Tl2MnGeTe4 (I-42m) by r2SCAN -> Voigt–Reuss–Hill shear modulus 11.87 GPa, Young's modulus (Voigt–Reuss–Hill average) 30.58 GPa, highest spin magnetic moment among all atomic sites 4.497 μB, Poisson's ratio (Voigt–Reuss–Hill average) 0.287, v_L (polycrystal) 2.428 km/s, speed of sound (shear waves, polycrystal) 1.326 km/s
Li3AgCl4 (R3m) by PET-MAD-S 1.6+D3(BJ) (machine-learned potential) -> Voigt–Reuss–Hill shear modulus 6.06 GPa, Young's modulus (Voigt–Reuss–Hill average) 16.94 GPa, C11 35.43 GPa, C12 21.37 GPa, C13 21.44 GPa, C33 51.70 GPa
V2PtAuNi8 (P-4m2) by MACE-MPA-0 (machine-learned potential) -> Voigt–Reuss–Hill shear modulus 94.25 GPa, Young's modulus (Voigt–Reuss–Hill average) 247.6 GPa, C11 357.7 GPa, C12 145.8 GPa, C13 165.8 GPa, C33 325.1 GPa
InRhF6 (R-3) by LDA -> Voigt–Reuss–Hill shear modulus 28.53 GPa, Young's modulus (Voigt–Reuss–Hill average) 75.39 GPa, C11 99.28 GPa, C12 42.76 GPa, C13 62.27 GPa
ZrTi2Pt3Si3 (P3m1) by PET-OMat-S+D3(BJ) (machine-learned potential) -> Voigt–Reuss–Hill shear modulus 71.38 GPa, Young's modulus (Voigt–Reuss–Hill average) 188.1 GPa, C11 278.6 GPa, C12 124.1 GPa, C13 115.8 GPa, C33 281.6 GPa
NbCr2B4 (Immm) by MACE-MPA-0 (machine-learned potential) -> Voigt–Reuss–Hill shear modulus 197.9 GPa, Young's modulus (Voigt–Reuss–Hill average) 486.8 GPa, Poisson's ratio (Voigt–Reuss–Hill average) 0.230, v_L (polycrystal) 9.359 km/s, speed of sound (shear waves, polycrystal) 5.544 km/s, Debye temperature from elastic constants 884.0 K
Au2AlGaO4 (R-3m), at the lattice parameters of Ag2AlGaO4 by GAM -> Voigt–Reuss–Hill shear modulus 60.37 GPa, Young's modulus (Voigt–Reuss–Hill average) 158.3 GPa, C11 237.6 GPa, C12 84.29 GPa, C13 69.48 GPa
Hf2InN (R-3m) by PET-OMat-S (machine-learned potential) -> Voigt–Reuss–Hill shear modulus 70.07 GPa, Young's modulus (Voigt–Reuss–Hill average) 179.8 GPa, C11 250.6 GPa, C12 81.38 GPa, C13 87.79 GPa, C33 227.4 GPa
MnSnCl6 (P312) by PBEsol (remark: not the ground state) -> Voigt–Reuss–Hill shear modulus 18.70 GPa, Young's modulus (Voigt–Reuss–Hill average) 47.94 GPa, C11 57.65 GPa, C12 23.76 GPa, C13 25.05 GPa, C33 67.91 GPa
Zn2Ge (Fm-3m) by MACE-MPA-0 (machine-learned potential) -> Voigt–Reuss–Hill shear modulus 6.58 GPa, Young's modulus (Voigt–Reuss–Hill average) 19.04 GPa, C11 62.20 GPa, C12 59.68 GPa, C44 16.37 GPa, Poisson's ratio (Voigt–Reuss–Hill average) 0.448
ScInAl2N4 (C2/m) by r2SCAN -> Voigt–Reuss–Hill shear modulus 150.9 GPa, Young's modulus (Voigt–Reuss–Hill average) 371.8 GPa, Poisson's ratio (Voigt–Reuss–Hill average) 0.232, v_L (polycrystal) 8.843 km/s, speed of sound (shear waves, polycrystal) 5.228 km/s
Ca2TiS2Se2 (I4/mmm) by PET-OMat-S (machine-learned potential) -> Voigt–Reuss–Hill shear modulus 24.92 GPa, Young's modulus (Voigt–Reuss–Hill average) 65.67 GPa, C11 108.3 GPa, C12 39.44 GPa, C13 37.73 GPa, C33 95.73 GPa